r2SCAN+rVV10 run on LaUO2I2 (space group P4mm) finished: principal component of the electric field gradient at the lanthanum site = 9.32 ×10²¹ V/m², lanthanum electric field gradient (EFG) asymmetry parameter = 0.19, magnitude of C_Q(La) = 46.4 MHz, position of the highest-frequency peak in the lanthanum NQR spectrum = 9.91 MHz, principal component of the electric field gradient at the oxygen site = -0.84 ×10²¹ V/m², oxygen electric field gradient (EFG) asymmetry parameter = 0.09
r2SCAN+rVV10 run on Cs₃CdIn₃Br₈ (space group R3̄m) finished: principal component of the electric field gradient at the indium site = -2.69 ×10²¹ V/m², indium electric field gradient (EFG) asymmetry parameter = 0.66, magnitude of C_Q(In) = 50.3 MHz, position of the highest-frequency peak in the indium NQR spectrum = 8.08 MHz
r2SCAN+rVV10 run on Ba6As2PN (space group P21/c) finished: principal component of the electric field gradient at the nitrogen site = 1.03 ×10²¹ V/m², nitrogen electric field gradient (EFG) asymmetry parameter = 0.33, magnitude of C_Q(N) = 0.509 MHz, position of the highest-frequency peak in the nitrogen NQR spectrum = 0.424 MHz
r2SCAN+U run on Ni₂Co₃O₈ (space group P1̄) finished: principal component of the electric field gradient at the nickel site = 2.38 ×10²¹ V/m², nickel electric field gradient (EFG) asymmetry parameter = 0.44, magnitude of C_Q(Ni) = 9.31 MHz, position of the highest-frequency peak in the nickel NQR spectrum = 4.80 MHz
DFT (r2SCAN) run on CrRu₂Ir (space group P4/mmm) finished: principal component of the electric field gradient at the chromium site = 0.20 ×10²¹ V/m², chromium electric field gradient (EFG) asymmetry parameter = 0.00, magnitude of C_Q(Cr) = 0.723 MHz, position of the highest-frequency peak in the chromium NQR spectrum = 0.362 MHz, principal component of the electric field gradient at the ruthenium site = 2.34 ×10²¹ V/m², ruthenium electric field gradient (EFG) asymmetry parameter = 0.94
r2SCAN+U+rVV10 run on CaMn5I12 (space group C2/m) finished: principal component of the electric field gradient at the calcium site = 0.135 ×10²¹ V/m², calcium electric field gradient (EFG) asymmetry parameter = 0.01, magnitude of C_Q(Ca) = 0.133 MHz, position of the highest-frequency peak in the calcium NQR spectrum = 0.029 MHz
DFT (r2SCAN) run on MnNi₆Sn (space group P6̄m2) finished: principal component of the electric field gradient at the manganese site = 0.28 ×10²¹ V/m², manganese electric field gradient (EFG) asymmetry parameter = 0.00, magnitude of C_Q(Mn) = 2.23 MHz, position of the highest-frequency peak in the manganese NQR spectrum = 0.669 MHz, principal component of the electric field gradient at the tin site = 0.59 ×10²¹ V/m², tin electric field gradient (EFG) asymmetry parameter = 0.00
DFT (r2SCAN) run on CaMgAg (space group P6̄2m) finished: principal component of the electric field gradient at the calcium site = -0.48 ×10²¹ V/m², calcium electric field gradient (EFG) asymmetry parameter = 0.58, magnitude of C_Q(Ca) = 0.476 MHz, position of the highest-frequency peak in the calcium NQR spectrum = 0.098 MHz, principal component of the electric field gradient at the magnesium site = -0.45 ×10²¹ V/m², magnesium electric field gradient (EFG) asymmetry parameter = 0.79
r2SCAN+U run on Ba₂ScWO₆ (space group C2/m) finished: principal component of the electric field gradient at the scandium site = 0.83 ×10²¹ V/m², scandium electric field gradient (EFG) asymmetry parameter = 0.37, magnitude of C_Q(Sc) = 4.43 MHz, position of the highest-frequency peak in the scandium NQR spectrum = 0.936 MHz
r2SCAN+rVV10 run on Rb₈PaO₆ (space group R3̄) finished: principal component of the electric field gradient at the oxygen site = 0.59 ×10²¹ V/m², oxygen electric field gradient (EFG) asymmetry parameter = 0.02, magnitude of C_Q(O) = 0.365 MHz, position of the highest-frequency peak in the oxygen NQR spectrum = 0.109 MHz
r2SCAN+rVV10 run on PuI2Cl (space group Immm) finished: principal component of the electric field gradient at the iodine site = -18.3 ×10²¹ V/m², iodine electric field gradient (EFG) asymmetry parameter = 0.18, magnitude of C_Q(I) = 304 MHz, position of the highest-frequency peak in the iodine NQR spectrum = 90.8 MHz, principal component of the electric field gradient at the chlorine site = 5.06 ×10²¹ V/m², chlorine electric field gradient (EFG) asymmetry parameter = 0.04
DFT (r2SCAN) run on SrRh₂Sb (space group R3̄m) finished: principal component of the electric field gradient at the strontium site = -9.52 ×10²¹ V/m², strontium electric field gradient (EFG) asymmetry parameter = 0.00, magnitude of C_Q(Sr) = 70.2 MHz, position of the highest-frequency peak in the strontium NQR spectrum = 11.7 MHz, principal component of the electric field gradient at the rhodium site = 5.04 ×10²¹ V/m², rhodium electric field gradient (EFG) asymmetry parameter = 0.00
DFT (r2SCAN) run on KBaAsO4 (space group Pnma) finished: principal component of the electric field gradient at the potassium site = 1.08 ×10²¹ V/m², potassium electric field gradient (EFG) asymmetry parameter = 0.16, magnitude of C_Q(K) = 1.58 MHz, position of the highest-frequency peak in the potassium NQR spectrum = 0.792 MHz, principal component of the electric field gradient at the barium site = -8.68 ×10²¹ V/m², barium electric field gradient (EFG) asymmetry parameter = 0.81
DFT (r2SCAN) run on Rh6Zn5As (space group Immm) finished: principal component of the electric field gradient at the arsenic site = -2.64 ×10²¹ V/m², arsenic electric field gradient (EFG) asymmetry parameter = 0.51, magnitude of C_Q(As) = 19.9 MHz, position of the highest-frequency peak in the arsenic NQR spectrum = 10.4 MHz
DFT (r2SCAN) run on double perovskite Sr₂MgWO₆ (space group I4/m) finished: principal component of the electric field gradient at the strontium site = -3.43 ×10²¹ V/m², strontium electric field gradient (EFG) asymmetry parameter = 0.00, magnitude of C_Q(Sr) = 25.3 MHz, position of the highest-frequency peak in the strontium NQR spectrum = 4.22 MHz, principal component of the electric field gradient at the magnesium site = 0.086 ×10²¹ V/m², magnesium electric field gradient (EFG) asymmetry parameter = 0.00
DFT (r2SCAN) run on Zr4Ni3Cu (space group Pmm2) finished: principal component of the electric field gradient at the copper site = 5.09 ×10²¹ V/m², copper electric field gradient (EFG) asymmetry parameter = 0.10, magnitude of C_Q(Cu) = 27.1 MHz, position of the highest-frequency peak in the copper NQR spectrum = 13.6 MHz
DFT (r2SCAN) run on Tl₂Zr(AsO₄)₂ (space group P3̄) finished: principal component of the electric field gradient at the arsenic site = -5.08 ×10²¹ V/m², arsenic electric field gradient (EFG) asymmetry parameter = 0.00, magnitude of C_Q(As) = 38.2 MHz, position of the highest-frequency peak in the arsenic NQR spectrum = 19.1 MHz
DFT (r2SCAN) run on Ca₃Au₉Al₂ (space group Immm) finished: principal component of the electric field gradient at the aluminum site = -1.56 ×10²¹ V/m², aluminum electric field gradient (EFG) asymmetry parameter = 0.54, magnitude of C_Q(Al) = 5.53 MHz, position of the highest-frequency peak in the aluminum NQR spectrum = 1.58 MHz
DFT (r2SCAN) run on La(SeO₄)F (space group C2/m) finished: principal component of the electric field gradient at the lanthanum site = -8.29 ×10²¹ V/m², lanthanum electric field gradient (EFG) asymmetry parameter = 0.77, magnitude of C_Q(La) = 41.3 MHz, position of the highest-frequency peak in the lanthanum NQR spectrum = 8.29 MHz, principal component of the electric field gradient at the selenium site = 3.57 ×10²¹ V/m², selenium electric field gradient (EFG) asymmetry parameter = 0.99
r2SCAN+rVV10 run on K₂CaNpSe₄ (space group P2/m) finished: principal component of the electric field gradient at the calcium site = 0.78 ×10²¹ V/m², calcium electric field gradient (EFG) asymmetry parameter = 0.21, magnitude of C_Q(Ca) = 0.767 MHz, position of the highest-frequency peak in the calcium NQR spectrum = 0.164 MHz
DFT (r2SCAN) run on LaZrTi (space group P4/nmm) finished: principal component of the electric field gradient at the lanthanum site = -8.33 ×10²¹ V/m², lanthanum electric field gradient (EFG) asymmetry parameter = 0.00, magnitude of C_Q(La) = 41.5 MHz, position of the highest-frequency peak in the lanthanum NQR spectrum = 8.89 MHz, principal component of the electric field gradient at the zirconium site = 1.87 ×10²¹ V/m², zirconium electric field gradient (EFG) asymmetry parameter = 0.00
r2SCAN+rVV10 run on Ge₂SiF₈ (space group C2/m) finished: principal component of the electric field gradient at the germanium site = -17.9 ×10²¹ V/m², germanium electric field gradient (EFG) asymmetry parameter = 0.12, magnitude of C_Q(Ge) = 84.7 MHz, position of the highest-frequency peak in the germanium NQR spectrum = 14.1 MHz, principal component of the electric field gradient at the silicon site = -1.01 ×10²¹ V/m², silicon electric field gradient (EFG) asymmetry parameter = 0.13
DFT (r2SCAN) run on Y6In2ON (space group Fm-3m) finished: principal component of the electric field gradient at the yttrium site = -9.44 ×10²¹ V/m², yttrium electric field gradient (EFG) asymmetry parameter = 0.00, principal component of the electric field gradient at the indium site = 0.00 ×10²¹ V/m², principal component of the electric field gradient at the oxygen site = 0.00 ×10²¹ V/m², principal component of the electric field gradient at the nitrogen site = 0.00 ×10²¹ V/m²
DFT (r2SCAN) run on Sc₂RuB₆ (space group Pbam) finished: principal component of the electric field gradient at the ruthenium site = -2.46 ×10²¹ V/m², ruthenium electric field gradient (EFG) asymmetry parameter = 0.67, magnitude of C_Q(Ru) = 27.4 MHz, position of the highest-frequency peak in the ruthenium NQR spectrum = 7.64 MHz